DFT results

1. Se2S in P2_1, Sb replacing Se (site 2 of 2), substitution level 1/24: HSE06+D3(BJ) (remark: doubtful: it includes the strain energy of another functional's geometry) substitutional energy 0.5 eV